| Compound | Space group | Method | Magnetic moment per atom [μB per atom] |
|---|---|---|---|
| scheelite-type ZrGeO$_{4}$ | - | PBE0 | 0.00 |
| Rh2(SO4)3 | R-3 | DFT-HSE06 | 0.00 |
| InGa$_{2}$Sb$_{3}$ | Cc | DFT-r2SCAN | 0.00 |
| CsCl-type CdO | - | PBE0 | 0.00 |
| α-PbO2-type ZnF$_{2}$ | - | DFT-r2SCAN | 0.00 |
| Cd3Zn2TeSe4 | C2 | r2SCAN+rVV10 | 0.00 |
| ilmenite-type CdSnO$_{3}$ | - | r2SCAN+U | 0.00 |
| MgSiAsP | I212121 | DFT-r2SCAN | 0.00 |